Calculated properties

When the (311) facet of L12 TiIr₃ (#221) (t_film = 6.9 Å) is calculated with r2SCAN, the density of states within about 0.2 eV of the Fermi level is 0.892 states/eV per atom.

When Bi substituting for Se in a sheet of Si2Se (1 in 16) is calculated with HSE06 (remark: doubtful), the ionization energy is 5.06 eV.

We ran HSE06 on Cu substituting for Sc in wolframite-type ScTaO4 (P2/c) (1 in 4) and found that its calculated widest gap near the Fermi level is 3.001 eV, its calculated gap between filled and empty levels is 2.100 eV, its net spin moment of the cell is 2 μB and its largest spin moment on one atom is 1.127 μB.

When the (100) facet of Zr₂TiSi₂ (#127) (t_film = 3.4 Å) is calculated with HSE06, the density of states within about 0.2 eV of the Fermi level is 0.654 states/eV per atom.

We ran HSE06 on TiTa₆W₅ (#71) and found that its density of states within about 0.4 eV of the Fermi level is 0.694 states/eV per atom.

When a titanium dopant on an indium site in In₂Ga₂PAs₃ (#38) (1 out of 8) is calculated with CAM-B3LYP, the calculated widest gap near the Fermi level is 3.396 eV, the calculated gap between filled and empty levels is 3.396 eV, the net spin moment of the cell is 1 μB and the largest spin moment on one atom is 0.892 μB.

We ran CHGNet 0.3.0 (machine-learned potential) on Pd₄CoCu₃O₈ (#166) and found that its bulk modulus is 145 GPa.

When SrGeF₆ (strontium hexafluorogermanate) (#225) is calculated with r²SCAN-L (remark: doubtful: it includes the strain energy of another functional's geometry), the formation energy is -3.12 eV per atom.

When a gold dopant on a cadmium site in α-cadmium diphosphide (1 out of 8) is calculated with BLYP (remark: doubtful: it includes the strain energy of another functional's geometry), the substitution energy is 0.90 eV.

We ran r2SCAN on a neutral silver antisite on the sodium site in NaAgC₂ (#123) (calculated in a cell of 32 atoms) and found that its mean outward shift of the defect site's first shell of neighbours is -0.048 Å and its largest shift of a host atom is 0.050 Å.

We ran r2SCAN on a neutral C vacancy (next to 6 Nb) in VNbCSn (P-3m1) (32-atom cell) and found that its density of states within about 0.4 eV of the Fermi level is 0.592 states/eV per atom.

We ran HSE06 on the (100) facet of Pb₇Se₆Te (#12) (t_film = 13.6 Å) and found that its electron affinity is 3.40 eV.